Task: estimate the r2SCAN with semicore states result for an In atom (bonded to 6 O at 2.14 to 2.27 Å) in amorphous InGaZnO4 cooled from the melt at 3 K/ps (non-defective cell, melt-quench realization 5) (remark: such values missed their lab check, which had only other elements; a learned potential made the glass).
Answer: ¹¹⁵In NQCC (C_Q) 196 MHz